Simulation summary

When CdRbSb (P4/nmm, #129) (+2.4% biaxial strain in the (001) plane, other dimensions held) is calculated with rSCAN (remark: doubtful), the E(ε) − E(0) is 6.453 meV/atom.